First-principles data

According to HSEsol, CuIn17S36Sb6 [#6] has a calculated E_gap with SO coupling of 0.79 eV, a density of 4.75 g/cm3 and a formation energy with respect to competing phases of 65 meV per atom.